First-principles data

| crystal | system | functional | remark | result |
|---|---|---|---|---|
| all-(111) fcc Cu/rock-salt TaN/fcc Cu junction with 15 atomic planes of Ta-terminated TaN | layers given from bottom to top, coincidence supercell of 13:9:13 surface cells, strain ≤ 1.5%, close-packed directions rotated by 14° then 14° from one crystal to the next, leads in twin orientation | RPBE | the same calculation in r2SCAN missed its lab check; an idealized interface | W_adh (TaN/upper Cu) 3.33 J/m² |
| the reaction CH3C* → CH2C* + H* on Si-terminated hexagonal MoSi2(10-11) | - | harmonic transition-state theory on r²SCAN+rVV10//rev-vdW-DF2 | the same calculation in rev-vdW-DF2 missed its lab check on barriers | log10 of the forward rate constant in s⁻¹ at 200 °C 9.0; log10 of the forward rate constant in s⁻¹ at 300 °C 9.6; log10 of the forward rate constant in s⁻¹ at 400 °C 10.0; log10 of the backward rate constant in site⁻¹ s⁻¹ at 300 °C and unit coverages 7.9 |
| hydrogenated amorphous silicon carbonitride (SiCN:H) with 39% H (modelled as Si36N22C28H54) | reaction Si-N + H2 → Si-H + H-N of one molecule with one Si-N bond, at one 1.78 Å bond picked as typical, with the attacked Si bonded to 3 N and 1 C, and the leaving N to 3 Si at angles of 120° and 125° to the bond, with the molecule beside it, before it reacts | r²SCAN+rVV10 | the glass is a bond-switching model | Bader atomic charge Q of the attacked silicon centre 3.02 e; leaving N Bader charge -2.29 e; net atomic charge of the molecule's attacking H from Bader analysis -0.04 e; partial charge (Bader) on the transferred H 0.03 e |
| the coincidence interface of Rh(111) with Ti-terminated TiN(111) | matched at 16:13 surface cells, rotated by 13.9°, TiN strained by -0.4% and -0.4% | RPBE | not checked against measurements; an idealized interface | work of separation for cleavage within the Rh, with its interfacial layer left attached 2.64 J/m² |
| P6_3mc AlN | (0001) film with εxx = εyy = -3% in the film plane, single domain | DFT-PBEsol | not checked against measurements | elastic tensor component C11 433 GPa; elastic tensor component C12 181 GPa; elastic tensor component C13 112 GPa; elastic tensor component C33 441 GPa; elastic tensor component C44 98 GPa |
| a-InGaZnO4 obtained at a quenching rate of 3 K ps⁻¹ | O atom (neighbours Zn at 1.97 Å (which has 4 O), Zn at 1.98 Å (4 O), In at 2.22 Å (6 O), In at 2.35 Å (5 O); 2.48 Å from the defect) at an O vacancy holding one H (charge +1; as H on metal; the missing O was bonded to 2 In and 1 Zn; nearest metals Zn at 2.1 Å, In at 2.1 Å, In at 2.1 Å, Ga at 3.0 Å and Zn at 3.5 Å) | LAK ΔSCF on r²SCAN geometries | not checked against measurements; a learned potential made the glass; without the cell's charged background, about 0.2 eV higher per unit of positive charge | O 1s core-level shift (CLS) from the mean O binding energy in the pristine film 0.00 eV |
| Ga vacancy with added H near the interface of amorphous SiO2 on amorphous InGaZnO4 (model 2) | in the amorphous InGaZnO4, 2.4 Å away from interface 1 | HISS | one site in one model; includes a wider rearrangement of the stack; not checked against measurements | energy of reaction for passivation, atoms referenced to H2 molecules, Fermi energy at midgap of a-InGaZnO4 (negative = exothermic) -2.09 eV |
| gas-phase reaction Zn(CF3)Cl → ZnCl + CF3 | - | a collision-limit estimate on CCSD(T)//PBE0-D3(BJ) | not checked against measurements | maximum possible log10 k∞ at 200 °C, k∞ in s⁻¹ -15.6; maximum possible log10 k∞ at 300 °C, k∞ in s⁻¹ -9.7; maximum possible log10 k∞ at 400 °C, k∞ in s⁻¹ -5.6 |
| amorphous In-Ga-Zn oxide (In:Ga:Zn = 1:1:4) | Zn atom (bonded to 4 O; 3.85 Å from the defect) at an O vacancy holding one H (charge +1; as H on metal; the missing O was bonded to 2 Ga and 1 Zn; nearest metals Zn at 1.9 Å, Ga at 1.9 Å, Ga at 1.9 Å, Ga at 3.2 Å and Ga at 3.4 Å) | DFT-r2SCAN | not checked against measurements; a learned potential made the glass; without the cell's charged background, about 0.2 eV higher per unit of positive charge; with the core hole its sign may differ | ΔEB(Zn 1s, initial state) with respect to the pristine-film Zn average -0.19 eV; defect-induced initial-state shift in the Zn 1s binding energy of the same atom 0.02 eV |
| iron film strained to the in-plane lattice constant of fcc Co(111) | - | rev-vdW-DF2 | the same calculation in r2SCAN+rVV10 missed its lab check on wetting; a layer relaxed to another structure in this method | formation energy per atom of monolayer 1 relative to the unstrained bulk metal (negative = wetting) 0.20 eV; layer-resolved formation energy per atom, ML 2, relative to unstrained bulk metal 0.12 eV; areal energy cost of depositing the first monolayer from the bulk metal (negative if favorable) 0.62 J/m²; first-layer binding energy per atom with respect to isolated gas-phase atoms (positive if bound) 4.83 eV; E_buried − E_overlayer per film atom, for the first monolayer under the top substrate layer -0.06 eV |
| the reaction CCHCHC* → CHCHC* + C* on Ir(211) | - | optB88-vdW//rev-vdW-DF2 | the same calculation in rev-vdW-DF2 missed its lab check; a much lower path may exist | transition-state energy relative to the adsorbed reactant 1.21 eV |
| bare copper(111) | HfCl4 adsorbed, simulation cell cross-section 0.88 nm² | r²SCAN+rVV10 | - | adsorption energy of the intact molecule, negative when bound -1.24 eV |
| Mn at the coincidence interface of Ru(0001) with N-terminated TiN(111) | substituting on the most open Ru site, one solute atom per 1.01 nm², matched at 16:13 surface cells, rotated by 13.9°, TiN strained by 0.3% and 0.3% | DFT-r2SCAN | not checked against measurements; an idealized interface, with no sites tried inside the TiN | solute binding energy relative to a substitutional site in bulk Ru, negative if bound -0.12 eV |
| the gas-phase dissociation InCl2(OSiH3) → InCl2 + SiH3O | - | B2GP-PLYP-D3(BJ)//ωB97X-D3(BJ) | not checked against measurements | bond dissociation energy at 0 K 3.73 eV |
| tetragonal rutile tin dioxide | (Zn_Sn–H_i) defect complex, charge state -1 | DFT-r2SCAN | - | net Bader charge of one oxygen atom located 4.0 Å from the centre of the defect -1.30 e; net Bader charge of one tin atom located 4.5 Å from the centre of the defect 2.58 e |
| perovskite-structured BaTiO3 | coherent epitaxial (001) film on SrRuO3 substrate, space group P4mm, axes apc ≤ bpc | DFT-PBEsol | not checked against measurements; the cell is polar, so this may be a frozen ferroelectric's response | ionic dipole moment per unit volume from formal charges 27.1 μC/cm² |
| amorphous In-Ga-Zn oxide (In:Ga:Zn = 1:3:2) | O atom (bonded to 1 Ga and 3 Zn at 1.85 to 2.16 Å), defect-free, quenched sample 1 | LAK on r²SCAN geometries | such values missed their lab check; a learned potential made the glass | electric quadrupole coupling constant C_Q of the O-17 nucleus -2.27 MHz |
| α-cristobalite SiO2(101) with 4.9 single silanols per nm² | loss peak (mostly the O-H stretch of OH bonded to Hf and Si) in the infrared difference spectrum (after less before, reacting groups only, field normal to the surface, 20 cm-1 line width) of the step Hf-O-H* + SiH3(NiPr2) → Hf-O-SiH3* + HNiPr2 (earlier: HfCl4 binds at O-H and loses Cl as HCl, then H2O replaces the grafted group's Cl with OH, releasing HCl (three times)), 1.6 nm² cell | r²SCAN+rVV10 | not checked against measurements; the product may have lower forms | IR intensity loss per cell (equivalent single line of the same peak height) 1.6 km/mol |
| bare TiN(100) | reaction [C2H5O]* + MoCl5 → Cl* + [C2H5O]MoCl4 at a full inhibitor layer of ethanol (bound by EtOH → C2H5O* + ½ H2; 6.7 per nm²), less one molecule per cell,, 1.78 nm² cell, gas at 10 Pa | transition-state theory on optB88-vdW//r²SCAN+rVV10 | not checked against measurements; no saddle was found; the products lie above the transition state; with estimated vibrations | lg of the reactive collision probability at the surface at 400 °C 0.0 |
| gaseous CoEt(CO)3 | name: tricarbonyl(ethyl)cobalt | ωB97M-V//ωB97X-D3(BJ) | - | E(cation, optimized) − E(cation, neutral geometry) -0.74 eV |
| elementary step Al(C2H5)3Cl* + CoCl* → Al(C2H5)2Cl* + Co(C2H5)Cl* on Al/Co-terminated CoAl(110) | - | optB88-vdW//rev-vdW-DF2 | the same calculation in rev-vdW-DF2 missed its lab check; the program warned about an electronic state; the path may rise further; the barrier may be far too high, as the path may not begin at the reactant's lowest pose; only an estimate, as no saddle converged; further bonds break past the saddle | transition-state energy relative to the separately adsorbed reactants 1.03 eV |
| Pt_Si defect in the topmost plane of the Si-terminated (011) surface of IrSi | indices refer to a cell with b < a < c | BEEF-vdW on rescaled rev-vdW-DF2 geometries | the same calculation in rev-vdW-DF2 missed its lab check on pure metals | Pt-for-Si substitution energy vs. solid platinum and silicon 1.80 eV |
| gaseous V(OMe)4 | name: tetramethoxovanadium | ωB97M-V//ωB97X-D3(BJ) | - | V 3d character of the added electron's orbital in the geometry-optimised anion 71 %; O 2p character of the added electron's orbital in the geometry-optimised anion 23 %; root-mean-square (RMS) radius of the orbital occupied by the extra electron in the geometry-optimized anion 1.3 Å |
| zinc oxide | F_O center, +1 charge state, 1 × 10²⁰ defects per cm³, excluding scattering by free carriers, isotropic average | r²SCAN + T-matrix and Boltzmann transport | this method missed its lab check on dopants that give free carriers; the defect's scattering is probably a little low | κph at T = 200 K 63.8 W m-1 K-1; κph at T = 400 K 28.9 W m-1 K-1; κph at T = 600 K 18.1 W m-1 K-1 |